DFT results

1. Co5Pt2Cu (P3m1, No. 156), (0001) biaxial strain, ε = +1.5%: r2SCAN magnetic moment 1.2 μ_B/atom
2. B5NP4 (Cm, No. 8), ε = -3% along [010], all other strain components zero: GFN1-xTB (tight binding) average electron effective mass 0.61 mₑ